Q: What does binary-encounter-Bethe (BEB) theory on Hartree-Fock orbitals with an ωB97M-V threshold give for gaseous Zn(SH)2 (name: bis(sulfanyl)zinc) (remark: not checked against measurements)?
A: The total electron impact ionisation cross-section at 10 eV is 0.0504 Å², the total electron impact ionisation cross-section at 12 eV is 0.889 Å², the total electron impact ionisation cross-section at 15 eV is 2.54 Å², the total electron impact ionisation cross-section at 20 eV is 5.18 Å², the total electron impact ionisation cross-section at 30 eV is 8.29 Å² and the total electron impact ionisation cross-section at 50 eV is 10.5 Å².

Task: estimate the PBE0-D3(BJ)/SMD//B3LYP-D4 result for the aqueous cleavage of the Ge-H bond of GeH2(SiH3)-H (a cluster model of SiGe) by OH⁻ (3 further explicit waters, etchant at 1 mol/L, direct path with no adduct) (remark: this method missed its lab check; ωB97M-V's barriers for Ge and SiGe are far above those from measured etch rates).
Answer: ΔG‡ at 25 °C (maximum rise in G from the reactants or any prior minimum) 121.8 kJ mol⁻¹ and log10 of the per-bond transition state theory rate in s⁻¹ at 25 °C in 1 M etchant -8.5